Calculated properties

formula & symmetry & functional & result \\
\hline
TlAg5Te4 & No. 71 & r²SCAN+rVV10 & average Bader charge of Tl 0.46 e; average Bader charge of Ag 0.18 e; average Bader charge of Te -0.34 e \\
Pd7Au3Zn2 & No. 69 & r2SCAN meta-GGA & average Bader charge of Pd -0.07 e; average Bader charge of Au -0.26 e; average Bader charge of Zn 0.64 e \\
Mg5Si3 & No. 130 & r2SCAN meta-GGA & average Bader charge of Mg 1.53 e; average Bader charge of Si -2.56 e \\
Ba2PuTcO6 & No. 225 & r²SCAN+U & average Bader charge of Ba 1.58 e; average Bader charge of Pu 2.37 e; average Bader charge of Tc 2.11 e; average Bader charge of O -1.28 e \\
CaAu11Si & No. 12 & r2SCAN meta-GGA & average Bader charge of Ca 1.54 e; average Bader charge of Au -0.23 e; average Bader charge of Si 0.96 e \\
La4NS3 & No. 65 & r2SCAN meta-GGA & average Bader charge of La 1.61 e; average Bader charge of N -1.89 e; average Bader charge of S -1.51 e \\
Y12Co6Ge & No. 204 & r2SCAN meta-GGA & average Bader charge of Y 1.24 e; average Bader charge of Co -1.85 e; average Bader charge of Ge -2.35 e \\
PdPtAg2 & No. 160 & r2SCAN meta-GGA & average Bader charge of Pd -0.12 e; average Bader charge of Pt -0.23 e; average Bader charge of Ag 0.18 e \\
Tl2Pb3USe6 & C2/m & r²SCAN+rVV10 & average Bader charge of Tl 0.53 e; average Bader charge of Pb 0.95 e; average Bader charge of U 1.95 e; average Bader charge of Se -0.98 e \\
Ba2Pt & No. 164 & r²SCAN+rVV10 & average Bader charge of Ba 0.86 e; average Bader charge of Pt -1.72 e \\
C28H32CdO9 & No. 5 & r²SCAN+rVV10 & average Bader charge of Cd 1.38 e; average Bader charge of H 0.16 e; average Bader charge of C 0.17 e; average Bader charge of O -1.24 e \\
orthorhombic CsMgH3 & - & r2SCAN meta-GGA & average Bader charge of Cs 0.78 e; average Bader charge of Mg 1.65 e; average Bader charge of H -0.81 e \\
Cs2Th2Se5 & No. 64 & r²SCAN+rVV10 & average Bader charge of Cs 0.78 e; average Bader charge of Th 2.22 e; average Bader charge of Se -1.20 e \\
V6CoPd & No. 200 & r2SCAN meta-GGA & average Bader charge of V 0.57 e; average Bader charge of Co -1.50 e; average Bader charge of Pd -1.90 e \\
C9H5CrFO3 & No. 14 & r²SCAN+rVV10 & average Bader charge of Cr 1.18 e; average Bader charge of H 0.13 e; average Bader charge of C 0.29 e; average Bader charge of O -1.23 e; average Bader charge of F -0.68 e \\
YPd2Ag & No. 225 & r2SCAN meta-GGA & average Bader charge of Y 1.77 e; average Bader charge of Pd -0.76 e; average Bader charge of Ag -0.24 e \\